Calculated properties

Q: What does r2SCAN give for cleavage on the (10-11) plane of Ti (P63/mmc) (cut between atomic planes 1.86 Å apart) (remark: in r2SCAN the structure is unstable, or nearly so, even before it's strained; r2SCAN probably overstates the clean faces' magnetism)?
A: The largest site magnetic moment with the two halves pulled rigidly apart by 2.6 Å is 0.80 μB, the largest site magnetic moment with the two halves pulled rigidly apart by 3.6 Å is 0.86 μB and the maximum local magnetic moment at large rigid separation is 0.92 μB.

Q: What does r2SCAN+rVV10 give for the band of the antisymmetric Mo-O stretch of O bonded to Hf and Mo (the higher in wavenumber of 2 such; 2 modes per cell) at the reacting site after the step O-H* + O-MoO2Cl* → (O)2MoO2* + HCl (earlier: MoO2Cl2 binds at O-H and loses Cl as HCl) on hydroxylated monoclinic HfO2(-111), with 2.3 terminal OH and 2.3 bridging OH per nm² (1.3 nm² cell) (remark: not checked against measurements; other bonds also changed, which the equation doesn't show; the product may have lower forms)?
A: The IR intensity per cell from the dynamic dipole normal to the surface is 4.6 km/mol.

Q: What does LAK + Landauer transport give for O-doped Σ5 (210)[001] symmetric tilt grain boundary in fcc Al (solute in interstitial positions, 5.61 per nm² of boundary area) (remark: the same calculation in r2SCAN missed its lab check on pure metals' clean boundaries; the solute changed the boundary's structure; may not be converged)?
A: The added area-specific resistance vs. the undoped boundary is 0.321 fΩ m², the RA is 0.770 fΩ m², the average electron reflection coefficient is 51.6 % and the G/A (Landauer) is 0.6704 ×10¹⁵ S/m².

Task: estimate the rev-vdW-DF2 result for an ordered monolayer of the sulfonic acid C6H6O3S (R-SO3H → RSO3* + H*, R = phenyl, H* on a surface anion) on alpha-phase Al2O3 with a clean exposed (1-102) plane (packing density 4.11 molecules/nm², 2 per supercell) (remark: this kind of calculation missed its lab check; such changes were mostly too negative).
Answer: work function change upon coating (vacuum level shift, no band bending) -1.90 eV

Task: estimate the PBE0-D3(BJ)/SMD//B3LYP-D4 result for HF2⁻-mediated Si–O bond scission in aqueous SiF3-OZr(OH)3 (a molecular model of zirconium silicate) (1 M etchant, 3 more waters treated explicitly, associative channel) (remark: this method missed its lab check; includes the metal's uptake of water; the metal may hold too few waters; forms with a further bridge, which can be much lower, were left out).
Answer: ΔG(INT3, adduct) vs. separated reactants at 25 °C -61.4 kJ/mol, free energy of the Si–O bond-breaking transition state TS4 relative to the isolated reactants at 25 °C -9.8 kJ/mol and ΔG of the product complex vs. separated reactants (25 °C) -27.7 kJ/mol

Q: What does HSE06 on r2SCAN geometries give for an O atom (bonded to 3 Ga; 2.49 Å from the defect) at interstitial H (charge -1; as a hydroxyl; nearest metals Ga at 2.6 Å, Ga at 2.6 Å, Ga at 2.7 Å, Ga at 2.8 Å and Ga at 3.0 Å) in amorphous oxide of In and Ga in the atomic ratio 1:5 (remark: such values missed their lab check; a learned potential made the glass; metals trap two of the electrons, and in HSE06 such forms are almost never as stable as charge +1; includes a lasting rearrangement of the glass)?
A: The ¹⁷O quadrupole coupling constant (C_Q) is 4.45 MHz.

Task: estimate the HSE06 result for rhenium on the hafnium site (Re_{Hf}) in HfZrO4 (P2_1, no. 4) (ordered phase of the alloy) (remark: spin-orbit coupling matters here, and is left out; less sure for a partly filled d or f shell; an unsure finite-size correction; the host's gap may be too narrow).
Answer: charge-state transition level (-3/-5) referenced to the VBM 5.06 eV and charge-state transition level (-3/-5) under the CBM 0.68 eV

Task: estimate the r2SCAN+rVV10//rev-vdW-DF2 result for COOH adsorbed on Ru(10-15) precovered with 8.9 CO per nm² (1.35 nm² cell) (remark: the same calculation in rev-vdW-DF2 missed its lab check on clean surfaces; the layer rearranges into a higher form than its reference, and a lower one may exist; the search may have missed a lower arrangement of the layer).
Answer: formation energy relative to H2O(g), CH4(g) and H2(g) 1.36 eV and shift in adsorption energy vs. the clean surface (positive if weaker) 0.49 eV

Task: estimate the r2SCAN+rVV10 result for a perovskite-type SrTiO3/SrHfO3 superlattice with (001) interfaces (2/2 layers, relaxed at zero stress, Pmc2₁, referred to pseudocubic axes, a ≤ b) (remark: not checked against measurements; the cell is polar, so this may be a frozen ferroelectric's response; omits the quantum motion that keeps real SrTiO3 non-polar).
Answer: polarization estimated from nominal ionic charges 12.5 μC/cm2

Task: estimate the dielectric-dependent range-separated hybrid r2SCAN result for a single F atom adsorbed on free-standing monolayer 2H-WS2 under −2% biaxial strain.
Answer: maximum stable charge state 1 e and q_min (stable charge states) -1 e

Task: estimate the r2SCAN+rVV10 result for one N2 molecule in amorphous MgSiO3 (at one cell's bottleneck, in a ring of 3 Mg, 3 Si and 6 O atoms, centred 1.32 Å from the nearest atom of the undisturbed glass, closest contact N to Mg 2.33 Å) (remark: a learned potential made the glass; bonds of the glass change; a lower path may be missing; the top is approximate, as no saddle converged).
Answer: length of the activated jump 3.5 Å, largest net atomic displacement in the glass network on barrier crossing 2.0 Å, saddle-point energy of that single hop relative to its higher-energy endpoint (lower-precision settings) 0.32 eV and Em of that single hop from its lower-energy site (coarser settings) 2.96 eV

Task: estimate the HSE06 result for phosphorus on the silicon site next to beryllium on the silicon site (P_{Si}–Be_{Si}) in 4H-SiC (P6_3mc, no. 186) (4H polytype, charge 0, spin 1/2, on the hexagonal site of Si and the quasi-cubic site of Si, about C1 symmetry, nucleus: Si with 4 C at 1.86 to 1.90 Å, 1.86 Å from the atom with the most spin, the 2nd highest in isotropic coupling's size of 3 such).
Answer: atomic spin population (Voronoi partitioning) 0.006 electrons, s-orbital spin population in the atom's PAW sphere -0.003 electrons, p-orbital spin population in the atom's PAW sphere -0.006 electrons and d-orbital spin population in the atom's PAW sphere 0.010 electrons

Task: estimate the optB88-vdW//rev-vdW-DF2 result for decomposition of Si2H6* to SiH3SiH2* + H* on Ru/Si-terminated RuSi(110) in the CsCl structure type, preloaded with 7.2 Cl/nm² (slab cell with a surface area of 0.97 nm²) (remark: the same calculation in rev-vdW-DF2 missed its lab check on clean surfaces' barriers; the surface itself rearranges; the layer rearranges into a higher form than its reference, and a lower one may exist; any barrier to entering the layer is left out).
Answer: transition-state level on the energy profile, with the gas-phase reactant as zero -0.87 eV

Q: What does DD-r2SCAN + one-dimensional multiphonon theory with HSE06 coupling give for substitutional selenium next to substitutional indium (Se_{Si}–In_{Si}) in diamond cubic Si (overall spin moment 0 μB when the defect charge is +1, 1 μB when it is 0) (remark: from an extrapolated curve; other routes probably dominate; such values missed their lab check badly, and real capture can be far faster)?
A: The electron trapping cross-section at 300 K, direct multiphonon mechanism, trap charge +1 before capture is 1.1e-16 cm².

Task: estimate the r2SCAN + defect scattering theory result for a vacancy on the calcium sublattice next to a nitrogen interstitial (V_{Ca}–N_{i}) in CaSi (Cmcm, no. 63) (remark: not checked against measurements).
Answer: average residual resistivity per at.% over crystal directions, dilute limit 75.7 μΩ cm per at.%, a-axis residual resistivity per atomic percent in the dilute limit 67.2 μΩ cm per at.%, specific residual resistivity along the b axis (dilute limit) 115 μΩ cm per at.% and c-axis residual resistivity per atomic percent in the dilute limit 44.9 μΩ cm per at.%

Task: estimate the HSE06 on r2SCAN geometries result for InN:Ge (P6_3mc, N_Ge = 8.9×10²⁰ cm⁻³, substitutional on 2.78% of the In sublattice) (without spin-orbit coupling, periodic arrangement of neutral dopant atoms, undoped bulk r2SCAN cell dimensions) (remark: not checked against measurements).
Answer: Fermi level position above the CBM 1.593 eV

Task: estimate the HSE06 result for Pb on Zn's site in ZnTe (F-43m) (remark: spin-orbit coupling matters here, and is left out; a charge may not be stable).
Answer: charge-state transition level (+2/+1) referenced to the VBM 0.17 eV and charge-state transition level (+2/+1) under the CBM 2.16 eV

Q: What does HSE06-D3(BJ)//r2SCAN+rVV10 with a CCSD(T) cluster correction give for the etch step (*NH)(*O)2SiF + HF(g) + H2O(g) → (*NH)(*O)SiF2 + *OH + H2O(g) (HF breaking the Si-O back bond, with H2O as the proton's relay; NH in place of one of the site's O neighbours) on SiO2(101) surface in the α-cristobalite phase with a silanol number of 4.9 OH/nm² (single silanols) (A_cell = 1.63 nm²) (remark: r2SCAN+rVV10 missed its lab check on barriers)?
A: The activation energy from the adsorbed state is 1.42 eV, the transition-state energy relative to the separated reactants is 0.26 eV and the activation energy of the reverse reaction starting from the adsorbed products is 0.67 eV.

Q: What does r2SCAN+rVV10 give for a 4-cation-layer (10-10) free-standing slab of La2O3 in the hexagonal P-3m1 phase (planes indexed in a 3.9 × 3.9 × 6.1 Å lattice, (2×1) surface mesh, loading of 2 H2O/48 Å² on each face) (remark: not checked against measurements; sensitive to the arrangement of H)?
A: The average bond length of 4-fold coordinated O at the surface with the lower vacuum level is 2.38 Å, the Bader charge averaged over O sites bound to 4 cations on the face of lower vacuum level is -1.36 e, the average bond length of 5-fold coordinated O at the surface with the lower vacuum level is 2.61 Å, the Bader charge averaged over O sites bound to 5 cations on the face of lower vacuum level is -1.40 e, the average bond length d of OH with 2 cation neighbors on the lower-vacuum-level side is 2.44 Å and the average Bader charge q(OH) at sites with 2 nearest-neighbour cations on the face of lower vacuum level is -0.75 e.

Task: estimate the PBE0-D3(BJ)/SMD//B3LYP-D4 with 12 explicit outer waters result for the binding of F⁻ to [CeF2(H2O)6]⁺ in water to give [CeF3(H2O)4] and 2 H2O (remark: the same calculation in ωB97M-V/SMD missed its lab check; the method's mean absolute error on like measurements is 3.3 log units).
Answer: binding constant expressed as log10 K at 25 °C 0.9

Task: estimate the RPBE//rev-vdW-DF2 result for OOH adsorbed on (CH3)3CN-precovered Mo(110) with 2.9 (CH3)3CN per nm² (slab cell with a surface area of 1.75 nm²) (remark: the same calculation in rev-vdW-DF2 missed its lab check on clean surfaces; an adsorbed state may be short-lived; only a state on top of the layer, and a chemisorbed one may have been missed).
Answer: E_f (vs. H2O(g), H2(g)) 4.74 eV

Q: What does HSE06 on r2SCAN+rVV10 geometries give for a ZrSe2-supported SnSSe layer (Se-Sn-S bottom to top) in AbC AbC registry (registry given bottom first, anions in caps, strained to a shared lattice constant a) (remark: not checked against measurements)?
A: The computed band gap Eg is 1.02 eV.

Task: estimate the r2SCAN+rVV10 result for a cluster of 4 manganese atoms on adsorbate-free CoSi2(111) whose surface is a Si-Co-Si trilayer (most favorable lying-down configuration) (remark: the flat form isn't level).
Answer: minimum Mn–Mn distance within the cluster 2.54 Å, minimum distance to surface Si atoms 2.37 Å, net Bader charge of the cluster 1.71 e, ms of the cluster (Hirshfeld, net) 5.4 μB and adhesion energy of the cluster to the support, without cluster relaxation energy (positive = attractive) 13.27 eV

Task: estimate the harmonic transition-state theory on RPBE//rev-vdW-DF2 result for CH3OH* → CH3O* + H* on Ir(111) precovered with 9.7 O/nm² (slab cell with a surface area of 1.03 nm²) (remark: the barrier may be too high, as the path starts above the reactants' lowest state; the layer rearranges into a higher form than its reference, and a lower one may exist; the search may have missed a lower arrangement of the layer).
Answer: common logarithm of the reaction probability per surface collision from the gas phase at 300 °C, layer blocking not included -17.9

Q: What does r2SCAN on r2SCAN+rVV10 geometries give for the reaction Si-N + HBr → Si-Br + H-N of one molecule with one Si-N bond in Si4O5N2 with an amorphous structure (for one typical Si–N bond of length 1.73 Å, Si bound to 2 O and 2 N, departing N bound to 3 Si, Si–N–Si angles of 123° and 125° to this bond) (remark: the same calculation in r2SCAN+rVV10 missed its lab check on reaction energies; a learned potential made the glass; the attacked bond doesn't fully break)?
A: The ΔE_rxn (vs. free molecule + empty glass, negative = favourable) is 0.96 eV.

Q: What does LC-ωPBE give for a Ga dangling bond (backed by two Sb and one O) near the interface of Al2O3 on Ga-terminated GaSb(001) (0.2 Å into the GaSb from interface 1, the upper cation-terminated (001) face of GaSb against Al2O3, total charge 0, reaction: Ga• + HF → Ga-F + H) (remark: one path at one site in one model; an end point may not be fully relaxed; not checked against measurements)?
A: The ΔE(∞), reactants and products each at infinite separation is 0.28 eV.

Q: What does PBEsol give for the band of the antisymmetric N-H stretch of hydrogen-bonded NH2 bonded to Si (2 modes per cell) at the reacting site before the step N-H* + SiMe3(NMe2) → N-SiMe3* + HNMe2 on β-Si3N4(10-10) surface terminated with 4.5 NH2 and 4.5 NH per nm² (1.3 nm² per periodic cell) (remark: not checked against measurements; rough, from few k-points)?
A: The per-cell infrared absorption intensity summed over x and y in the surface plane is 65 km/mol.

Q: What does r2SCAN+rVV10 give for perovskite SrZrO3:Zn,La (1 Zn_Zr + 2 La_Sr per 8 f.u.) (stress-free P1 cell, most stable ordering found, pseudocubic frame with a ≤ b ≤ c) (remark: this method missed its lab check; the cell is polar, so this may be a frozen ferroelectric's response)?
A: The ω_soft (E ∥ a) is 123 cm⁻¹, the soft TO mode frequency for E ∥ b is 237 cm⁻¹, the polar soft-mode frequency ωSM along c is 208 cm⁻¹, the fraction of the a-axis ionic permittivity due to the soft mode is 0.12, the soft-mode fraction of the ionic dielectric constant along b is 0.09 and the c-axis soft-mode contribution normalized to the c-axis ionic dielectric constant is 0.11.

Q: What does r2SCAN give for a Zn atom (bonded to 4 O; 3.93 Å from the defect) at an O vacancy (charge +2; the missing O was bonded to 1 In and 2 Zn; nearest metals Zn at 1.9 Å, Zn at 2.2 Å, Zn at 2.6 Å, In at 3.0 Å and In at 3.4 Å) in non-crystalline In–Ga–Zn oxide with [In]:[Ga]:[Zn] = 1:1:4 (remark: such values missed their lab check; a learned potential made the glass)?
A: The QCC C_Q for Zn-67 is -13.8 MHz and the EFG asymmetry parameter η is 0.84.

Q: What does r2SCAN with HSE06 band edges give for iron on the zirconium site (Fe_{Zr}) in Pb2ZrTiO6 (R3m, no. 160) (remark: this method missed its lab check on levels)?
A: The zero-phonon transition energy for hole capture by the q = -2 defect is 2.67 eV, the relaxation energy for hole capture in charge state -2 is 0.72 eV, the mean phonon energy of the q → q + 1 hole-capture transition with q = -2 is 64 meV, the classical hole capture barrier from the configuration coordinate diagram (initial charge -2) is 1.31 eV and the FWHM at 300 K of the luminescence from hole capture by a centre of charge -2 is 0.55 eV.

Q: What does r2SCAN give for a Ga atom (bonded to 4 O; 3.30 Å from the defect) at an O vacancy (charge +2; the missing O was bonded to 3 Ga; nearest metals Ga at 2.7 Å, Ga at 2.7 Å, Ga at 3.3 Å, Zn at 3.3 Å and Ga at 3.3 Å) in amorphous oxide of Ga and Zn in the atomic ratio 2:1 (remark: not checked against measurements; a learned potential made the glass; without the cell's charged background, about 0.2 eV higher per unit of positive charge; with the core hole its sign may differ)?
A: The Ga 1s BE shift (initial state only) vs. mean Ga BE of the defect-free film is -0.07 eV and the change in the atom's initial-state Ga 1s binding energy on introducing the defect is -0.01 eV.

Q: What does HSE06 give for platinum on the zirconium site (Pt_{Zr}) in monoclinic ZrO2 (P2_1/c, no. 14) (overall spin moment 0 μB when the defect charge is -2, 1 μB when it is -3) (remark: one charge is never the lowest (negative U); from an extrapolated curve; such barriers missed their lab check, and real ones can be far lower)?
A: The ΔEb for e⁻ capture (Marcus), initial charge state -2 is 0.24 eV.